{"compound": "Co6NiPd", "space_group": "C2/m, No. 12", "method": "r2SCAN", "magnetisation μ0M [T]": 1.58, "Fermi-level spin polarization [%]": -58}
{"compound": "Sr6GaRu2O12", "space_group": "C2/m, No. 12", "method": "r2SCAN", "magnetisation μ0M [T]": 0.20, "Fermi-level spin polarization [%]": -100}
{"compound": "Mn2Rh3Sn", "space_group": "Cmmm, No. 65", "method": "r2SCAN", "magnetisation μ0M [T]": 1.22, "Fermi-level spin polarization [%]": 16}
{"compound": "LiTl2MnF6", "space_group": "I4/mmm, No. 139", "method": "r2SCAN+U", "magnetisation μ0M [T]": 0.33}